[DFT-r2SCAN] As4Cu6S12Zn3 [P1, #1]: mean net atomic charge of Cu from Bader analysis = 0.55 e, mean net atomic charge of Zn from Bader analysis = 0.95 e, mean net atomic charge of As from Bader analysis = 0.76 e, mean net atomic charge of S from Bader analysis = -0.77 e